When the reaction thiophene → C4H3S* + H* (by C-H scission) on bare tungsten(110) (supercell area of 1.13 nm²) is calculated with optB88-vdW//r²SCAN+rVV10 (remark: not checked against measurements), the reaction energy to the adsorbed products, relative to the separated reactants is -2.64 eV.
We ran rev-vdW-DF2 on the reaction CCCC* → 2 C2* on Si-terminated CoSi2(111) (remark: not checked against measurements; the surface itself rearranges) and found that its energy change of the surface reaction, each species adsorbed on its own is 0.36 eV.